{"compound": "Mo1 Ni4 Si9 Ti1", "space_group": "Cm", "system": "neutral Niᵢ, 45-atom host supercell, chemical potentials taken from the elemental phases", "method": "SevenNet-0 (machine-learned potential)", "defect formation energy [eV]": -0.6}
{"compound": "ordered PtS₀.₂₅Se₁.₂₅Te₀.₅", "space_group": "P1", "system": "neutral Pt_Se (site 3 of 5), 24-atom host supercell, chemical potentials taken from the elemental phases", "method": "r2SCAN meta-GGA", "remark": "doubtful: it includes the strain energy of another functional's geometry", "defect formation energy [eV]": 0.9}
{"compound": "Ge2 O8 Ta1 Y1", "space_group": "I-4m2", "system": "neutral Vac_Ge (site 2 of 2), 36-atom host supercell, chemical potentials taken from the elemental phases", "method": "HSE06 hybrid DFT", "remark": "doubtful: it includes the strain energy of another functional's geometry", "defect formation energy [eV]": 7.4}
{"compound": "Ga1 Se2 Y1", "space_group": "R-3m", "system": "neutral Se_Ga, 28-atom host supercell, chemical potentials taken from the elemental phases", "method": "SevenNet-l3i5 (machine-learned potential)", "defect formation energy [eV]": 1.7}
{"compound": "Ba2Pt6SnGe", "space_group": "C2/m", "system": "neutral Pt vacancy (site 1 of 2), 30-atom cell, from the pure elements", "method": "mBEEF", "remark": "doubtful: it includes the strain energy of another functional's geometry", "defect formation energy [eV]": 0.8}
{"compound": "Te8 Ti5", "space_group": "C2/m", "system": "neutral Vac_Te (site 2 of 3), Te-rich limit, 26-atom supercell", "method": "HSE06 hybrid DFT", "remark": "doubtful: it includes the strain energy of another functional's geometry", "defect formation energy [eV]": 2.6}
{"compound": "Al2 Ga1 In3 P6", "space_group": "Pm", "system": "neutral Al_P (site 3 of 6), 24-atom host supercell, chemical potentials taken from the elemental phases", "method": "GGA-PBEsol", "defect formation energy [eV]": 3.3}
{"compound": "ordered Sr₀.₂₅Ca₀.₇₅Au", "space_group": "P4/mmm", "system": "neutral Hᵢ, 32-atom host supercell, chemical potentials taken from the elemental phases", "method": "vdW-DF2", "remark": "doubtful: it includes the strain energy of another functional's geometry", "defect formation energy [eV]": 0.2}
{"compound": "TiVMoCo", "space_group": "F-43m", "system": "neutral Ti vacancy, 32-atom cell, from the pure elements", "method": "r2SCAN+rVV10", "defect formation energy [eV]": 3.7}
{"compound": "Cd5Zn3Se2Te6", "space_group": "R3m", "system": "neutral Cd vacancy (site 4 of 5), 48-atom cell, from the pure elements", "method": "MACE-MPA-0+D3(BJ) (machine-learned potential)", "defect formation energy [eV]": 1.5}
{"compound": "ordered Ga₀.₇₅Al₀.₂₅Sb", "space_group": "P-4m2", "system": "neutral Fᵢ, 32-atom host supercell, chemical potentials taken from the elemental phases", "method": "r2SCAN+D4", "defect formation energy [eV]": -2.4}
{"compound": "Bi2 Ni1 O6 Pt1", "space_group": "R3", "system": "neutral Vac_O (3-fold site), 30-atom host supercell, chemical potentials taken from the elemental phases", "method": "GGA-PBEsol", "defect formation energy [eV]": 2.5}
{"compound": "Ca1 Ni1 Rh1 Si2", "space_group": "I-4m2", "system": "neutral Vac_Si, 25-atom host supercell, chemical potentials taken from the elemental phases", "method": "r2SCAN meta-GGA", "defect formation energy [eV]": 2.7}
{"compound": "Te1 Zn1", "space_group": "P-3m1", "system": "neutral Vac_Te, Zn-rich limit, 36-atom supercell", "method": "r2SCAN+D4", "defect formation energy [eV]": 1.6}
{"compound": "ordered In₀.₆₂₅Ga₀.₃₇₅Te₀.₅Se₀.₅", "space_group": "Cm", "system": "neutral Ga_In (site 1 of 5), 48-atom host supercell, chemical potentials taken from the elemental phases", "method": "DFT-LDA", "remark": "doubtful: it includes the strain energy of another functional's geometry", "defect formation energy [eV]": 0.2}
{"compound": "Ge4 Ni1 Pt3 Ti4", "space_group": "Amm2", "system": "neutral Vac_Ge (next to 4 Pt), 24-atom host supercell, chemical potentials taken from the elemental phases", "method": "WC", "remark": "doubtful: it includes the strain energy of another functional's geometry", "defect formation energy [eV]": 3.8}
{"compound": "N1 Pt1 Sb1 Sr2", "space_group": "P4/mmm", "system": "neutral Vac_N, 30-atom host supercell, chemical potentials taken from the elemental phases", "method": "BEEF-vdW", "defect formation energy [eV]": 1.7}
{"compound": "Ca1 P3 Rh4", "space_group": "P4/mmm", "system": "neutral P_Ca, 32-atom host supercell, chemical potentials taken from the elemental phases", "method": "HSE06 hybrid DFT", "remark": "doubtful: it includes the strain energy of another functional's geometry", "defect formation energy [eV]": 4.0}
{"compound": "ordered Mg₀.₁₂₅Zn₀.₈₇₅Se₀.₁₂₅Te₀.₈₇₅", "space_group": "Cm", "system": "neutral Teᵢ, 32-atom host supercell, chemical potentials taken from the elemental phases", "method": "r2SCAN+rVV10+SOC", "remark": "doubtful: it includes the strain energy of another functional's geometry", "defect formation energy [eV]": 2.5}
{"compound": "Sr2CaPd3Sb4", "space_group": "P-4m2", "system": "neutral Sb vacancy (site 2 of 3), 30-atom cell, from the pure elements", "method": "HSE06 hybrid DFT", "remark": "doubtful: it includes the strain energy of another functional's geometry", "defect formation energy [eV]": 0.9}
{"compound": "ordered Rb₀.₅K₁.₅AuP", "space_group": "Pm", "system": "neutral Rb_Au, 32-atom host supercell, chemical potentials taken from the elemental phases", "method": "r2SCAN+D3(BJ)", "defect formation energy [eV]": 2.1}
{"compound": "S2 Se2 Sn1 Ti1", "space_group": "P3m1", "system": "neutral Vac_S (site 3 of 4), 48-atom host supercell, chemical potentials taken from the elemental phases", "method": "PET-OMAD-S+D3(BJ) (machine-learned potential)", "defect formation energy [eV]": 2.2}
{"compound": "Ta2MoRh9", "space_group": "P4/mmm", "system": "neutral Mo-on-Ta antisite, 48-atom cell, from the pure elements", "method": "r2SCAN meta-GGA", "defect formation energy [eV]": 1.8}
{"compound": "ordered In₀.₆₂₅Al₀.₃₇₅P₀.₁₂₅Sb₀.₈₇₅", "space_group": "Pm", "system": "neutral Vac_In (site 4 of 5), 32-atom host supercell, chemical potentials taken from the elemental phases", "method": "r2SCAN+SOC", "remark": "doubtful: it includes the strain energy of another functional's geometry", "defect formation energy [eV]": 2.9}